* monoclinic Ca<sub>4</sub>Ir<sub>8</sub>P<sub>7</sub> (#11): r2SCAN bulk modulus 174 GPa
* rhombohedral Y<sub>2</sub>Co<sub>3</sub>Si (20-25) surface (#166): r2SCAN WF 3.1 eV
* BaLaPd2Sb2 (P-3m1): PBEsol bulk modulus 70 GPa
* SnIr2O6 (P-31m): r²SCAN+rVV10 (remark: the magnetic order is undecided) net magnetization 0.2 μB per atom
* layered perovskite Sr<sub>2</sub>RuO<sub>4</sub> (#139): r2SCAN bulk modulus 147 GPa
* TlAgSe (Pnma): HSE06 calculated minimum direct band gap 1.21 eV
* trigonal Ba<sub>4</sub>Ir<sub>2</sub>O<sub>9</sub> (0001) surface (#150), slab: large: RPBE energy of adsorption of CH<sub>3</sub> (GGA-RPBE) 0.42 eV
* rhombohedral PtSi<sub>64</sub> (01-12) surface (#166): r2SCAN surface energy γ 1.5 J/m^2
* monoclinic ZrTi<sub>2</sub>O<sub>6</sub> (10-1) surface (#12): r2SCAN valence band maximum below the vacuum level 7.2 eV
* tetragonal Sr<sub>8</sub>BeMn<sub>3</sub>Ge<sub>8</sub>O<sub>4</sub>S<sub>24</sub> (#82): r2SCAN shear modulus of elasticity 22 GPa, Young's modulus (Y) 57 GPa
* trigonal Sr<sub>9</sub>In<sub>3</sub>O<sub>2</sub> (#164): r2SCAN (remark: with most of the surface rearranged) elongation of the equilibrium crystal habit 1.07, flatness of the equilibrium crystal shape 1, Wulff area fraction of the main facet family 37 %, mean surface energy of the equilibrium morphology 0.56 J/m^2, formation energy E<sub>f</sub> of 5 nm NPs -0.976 eV atom⁻¹, equilibrium crystal shape (ECS) sphericity Ψ 0.96
* hexagonal BaPd<sub>3</sub>Tl<sub>2</sub> (#183): r2SCAN V/N 23 Å³ per atom